First-principles data

[DFT-r2SCAN] In₂Ga₄N₄SbAs [C2]: DOS within ~0.4 eV of E_F = 0.193 states/eV per atom, highest Gamma-point phonon wavenumber of the calculated cell = 713.8 1/cm
[DFT-r2SCAN] Pd₃Ge [Pm3̄m]: theoretical electronic band gap = 0.00 eV
[HSE12] Hf₂S [P6₃/mmc]: lowest q = 0 optical phonon frequency ν_opt (minus sign if imaginary) = 82.66 1/cm
[PET-MAD-S 1.6+D3(BJ) (machine-learned potential)] MgAl₂Te₄ [R3̄m]: isotropic shear modulus μ (Hill approximation) = 15.65 GPa, Hill Young's modulus E_H = 39.99 GPa, C11 = 67.67 GPa, C12 = 28.17 GPa, C13 = 12.57 GPa, C33 = 41.53 GPa